Calculated properties

Task: estimate the PBEsol result for the (001) surface plane of Au$_2$Ag$_3$ (space group Immm, orthorhombic) (14.3 Å thick layer).
Answer: calculated band gap 0.0 eV

Q: What does PBEsol give for Cu$_2$ZrSSeTe (space group C2/m, monoclinic) (remark: without LO-TO splitting)?
A: The top optical phonon is 319 cm-1.

Q: What does MS2 give for a freestanding sheet of ordered HfSTe$_{0.5}$Se$_{0.5}$ (remark: doubtful: it includes the strain energy of another functional's geometry)?
A: The energy of mixing from HfSTe and HfSSe as such sheets is 2.364 meV/atom.

Q: What does LDA give for K$_2$Mg$_2$AsBi (space group P4mm, tetragonal)?
A: The calculated band gap is 0.7 eV.

Q: What does mBEEF give for the (11$\bar{2}$0) surface plane of Y$_2$SnN (space group R$\bar{3}$m, rhombohedral) (7.0 Å thick layer) (remark: doubtful: it includes the strain energy of another functional's geometry)?
A: The surface energy is 1.1 J/m2.

Q: What does HSE06 give for AlB7P6As2 (space group P3m1)?
A: The density of states within about 0.4 eV of the Fermi level is 0.118 states/eV per atom.

Q: What does PET-OMAD-S (machine-learned potential) give for ordered Ge$_{0.5}$Si$_{0.5}$C (space group Ama2, orthorhombic) (remark: doubtful: it relaxed to a cell whose proportions differ from the given one's by over 8%)?
A: The volume is 14 Å³/atom.

Q: What does HSE06 give for the (100) surface of RbCaCl3 (space group P4/mbm) (7.4 Å film)?
A: The ionization energy is 7.9 eV.

Q: What does v2-sregTM give for ZnCdGePbAs$_4$ (space group C2, monoclinic)?
A: The calculated band gap is 0.0 eV.

Task: estimate the PBEsol result for the (11-20) surface of ZrNb2WN4 (space group P3m1) (7.4 Å film).
Answer: surface energy 2.4 J/m2

Task: estimate the LDA result for a Pt dopant on an Ir site (4-fold site) in Mg2Ir5CuB2 (space group P4/mbm) (sublattice concentration 1/20) (remark: doubtful: it includes the strain energy of another functional's geometry).
Answer: substitution energy -0.2 eV

Task: estimate the HSE06 result for a gold atom occupying a copper lattice site in ZrCo$_4$Cu (space group F$\bar{4}$3m, cubic) (1 out of 4).
Answer: density of states within about 0.4 eV of the Fermi level 0.406 states/eV per atom, spin polarisation near the Fermi level -12.44 %, net spin moment of the cell 26.31 μB and largest spin moment on one atom 1.998 μB